At the rev-vdW-DF2 level, CdCl4Mn (P2/m, monoclinic) (remark: doubtful) shows a m_e* of 1.47 mₑ.

At the revTPSS level, a sheet of BiScSeTe2 shows an IP of 5.42 eV.

According to GGA-PBEsol, C2HfTa (P4/mmm, tetragonal) has a Θ_D (elastic) of 577.6 K.

At the GGA-PBE level, a Pt atom occupying a Ru lattice site in Au4Ru (R-3m, rhombohedral) (under +1.5% of biaxial strain in the (0001) plane ({111} on the underlying cubic axes), 25% Pt) shows a lattice parameter along the a axis of 2.916 Å, a lattice constant c of 35.37 Å, an average bond length at the dopant site (12 nearest neighbors) of 2.873 Å and a change in average atomic volume of 0.197 %.

At the GGA-PBE level, a (11-20) slab of lithium bismuthate (R-3c, rhombohedral) (8.1 Å film) shows a conduction band minimum below the vacuum level of 7.15 eV.

According to LDA, the (010) surface of Nb2S5 (Pmmn) (15.1 Å film) has a calculated electronic band gap of 0.00 eV.

At the LDA level, the (11-20) surface of RuIrSi4 (R-3m) (5.7 Å film) shows a DOS within ~0.2 eV of E_F of 0.495 states/eV per atom.

According to PET-MAD-S 1.6 (machine-learned potential), a (11-20) slab of CuPt-ordered InP0.5As0.5 (6.3 Å film) has a surface energy of 0.69 J m-2.

At the GGA-PBE level, ditantalum silicide (I4/mcm, tetragonal) shows a DOS within ~0.4 eV of E_F of 0.598 states/eV per atom.

At the PET-OMat-S (machine-learned potential) level, a (001) slab of AuHf2 (I4/mmm, tetragonal) (5.8 Å film) shows a surface energy of 2.37 J m-2.

According to PET-OMat-S (machine-learned potential), a (010) slab of As2BaZn2 (Pnma, orthorhombic) (4.2 Å film) has a surface energy of 0.48 J m-2.

At the r²SCAN level, ordered Ga0.5Al0.5As (Cm, monoclinic) shows a lattice parameter along the a axis of 14.89 Å, a cell length b of 4.002 Å and a lattice constant c of 9.557 Å.

At the CHGNet 0.3.0 (machine-learned potential) level, the (001) surface of Ru (Fm-3m) (7.5 Å film) shows a surface energy of 1.99 J m-2.

According to HSE06, a (100) film of tin dioxide (about 11 Å thick, with Se for the outermost O) has a calculated electronic band gap of 0.00 eV.

According to GGA-PBEsol, ordered Nb2Si0.5GeSn1.5 (Imm2, orthorhombic) has a DOS within ~0.4 eV of E_F of 0.625 states/eV per atom.

At the GFN1-xTB (tight binding) level, a sheet of PtS7SeZr3 (remark: doubtful: the cell and its end members may not have kept one structure) shows a mixing enthalpy ΔH_mix with respect to Pt4SeS7 and Zr4SeS7 in the same 2D structure of -100.3 meV per atom.

According to r²SCAN, Ag3In (Fmmm, orthorhombic) has a DOS within ~0.4 eV of E_F of 0.273 states/eV per atom.

At the TPSS level, zirconia (Pca2_1, orthorhombic) shows a calculated largest gap near E_F of 4.003 eV and a calculated ε(lowest unoccupied) − ε(highest occupied) of 4.003 eV. In the lab, ZrO2 (phase not stated) shows a band gap of 5.8 eV.

At the LDA level, NiAl2 (C2/m) shows a DOS within ~0.2 eV of E_F of 0.337 states/eV per atom.

At the PBE+D3(BJ) level, neutral interstitial Ta in MoSe4Ta (P-6m2, hexagonal) (24-atom cell, from the pure elements) shows a formation energy of 0.87 eV.

According to r²SCAN, a N atom occupying an O lattice site in BBe2CsF2O3 (R32, rhombohedral) (1 in 12) has a lattice parameter along the a axis of 4.477 Å, a lattice constant c of 21.34 Å, a mean dopant–nearest-neighbour distance of 1.445 Å and a change in average atomic volume of 0.535 %.

According to PBE+D3(BJ), a P atom occupying a Se lattice site in 1T-tantalum diselenide (under -2.25% of biaxial strain in the (0001) plane, 25% P) has a lattice parameter along the a axis of 3.361 Å, a lattice constant c of 5.970 Å, an average bond length at the dopant site (3 nearest neighbors) of 2.467 Å and a change in average atomic volume of -4.125 %.

At the PBEsol+U level, the (0001) surface of ilmenite NiTiO3 (R-3) (9.2 Å film) shows a maximum site-projected spin moment of 1.706 μ_B.

At the GGA-PBEsol level, C4NbSi3 (P3m1, trigonal) shows a calculated electronic band gap of 0.00 eV.

At the GGA-PBEsol level, B4PN3 (P-43m) shows a cell volume per atom of 7.3 Å^3/atom.

According to GGA-PBEsol, Be2MgNP (C2/m, monoclinic) has a theoretical density of 2.707 g/cm³, an average distance from each atom to its closest neighbor of 1.954 Å, a lattice parameter along the a axis of 12.25 Å, a cell length b of 3.294 Å, a lattice constant c of 5.763 Å and a conventional unit cell angle β of 112.9 degrees.

At the GGA-PBEsol level, the (11-20) surface of In3AsSb2 (P-3m1) (8.2 Å film) shows an average distance from each atom to its closest neighbor of 2.816 Å, a slab thickness between the outermost nuclei of 7.311 Å and a shortest interatomic contact of 2.725 Å.

At the GGA-PBE level, a (001) slab of CoIrSi2 (P2_1, monoclinic) (9.2 Å film) shows an average distance from each atom to its closest neighbor of 2.357 Å, a slab thickness between the outermost nuclei of 7.556 Å and a shortest interatomic contact of 2.300 Å.

At the GGA-PBE level, PdAs2 (Pa-3) shows a DOS within ~0.4 eV of E_F of 0.211 states/eV per atom.

At the LDA level, a Hf atom occupying a Sb lattice site (site 1 of 2) in Bi2GeSb2Te7 (P3m1, trigonal) (1 in 6) (remark: doubtful) shows a total magnetization of the cell of 0.001 μ_B and a maximum site-projected spin moment of 0.000 μ_B.

According to LAK, ordered BeSe0.25S0.75 (P-43m, cubic) has a calculated electronic band gap of 3.63 eV.

According to LDA, a (101) slab of GeS4Zn2 (I-42m, tetragonal) (4.7 Å film) has a surface energy of 0.48 J m-2.